Simulation summary

Mg4SnSiO8 (No. 156), -2% uniaxial strain along [1-100] / PBEsol / electron effective mass m* 0.41 m₀
Ba2Pt2Pd2Sb3 (I-4m2) / r2SCAN+D3(BJ)-ATM / volume per atom 25.3 A^3/atom